{"formula": "IrSi (iridium monosilicide)", "sg": "#62", "case": "MnP-type, b < a < c, (101)[010] shear, all other stress components relaxed", "xc": "PBEsol", "remark": "not checked against measurements; in r2SCAN an instability sets in before the peak", "critical engineering shear strain at the stress peak [%]": 15.8}
{"formula": "LiF (lithium fluoride)", "sg": "#225", "case": "shear plane (111), shear direction [112̄], remaining stresses zero", "xc": "r2SCAN", "remark": "not checked against measurements; in r2SCAN an instability sets in before the peak", "critical engineering shear strain at the stress peak [%]": 42}
{"formula": "AuSn", "sg": "#194", "case": "NiAs-type, (0001)[11̄00] shear, other stress components relaxed", "xc": "r2SCAN", "remark": "not checked against measurements", "critical engineering shear strain at the stress peak [%]": 13}
{"formula": "MgAl₂O₄ (magnesium aluminate)", "sg": "#227", "case": "spinel, shear system (111)[1̄1̄2], other stress components relaxed", "xc": "PBEsol", "remark": "not checked against measurements; in r2SCAN an instability sets in before the peak", "critical engineering shear strain at the stress peak [%]": 29.4}
{"formula": "WSe2", "sg": "P63/mmc", "case": "2H polytype, in shear on (0001) along [2-1-10], other stresses relaxed", "xc": "r²SCAN+rVV10", "remark": "not checked against measurements", "critical engineering shear strain at the stress peak [%]": 7.0}
{"formula": "HfN (hafnium nitride)", "sg": "#225", "case": "shear plane (111), shear direction [112̄], remaining stresses zero", "xc": "PBEsol", "remark": "not checked against measurements; in r2SCAN an instability sets in before the peak", "critical engineering shear strain at the stress peak [%]": 42}
{"formula": "TiAl3", "sg": "I4/mmm", "case": "D022 structure, in shear on (010) along [100], other stresses relaxed", "xc": "PBEsol", "remark": "not checked against measurements", "critical engineering shear strain at the stress peak [%]": 24.5}
{"formula": "RhSi (rhodium silicide)", "sg": "#198", "case": "B20 structure, shear on the (001) plane in the [110] direction, all other stress components relaxed to zero", "xc": "r2SCAN", "remark": "not checked against measurements", "critical engineering shear strain at the stress peak [%]": 21}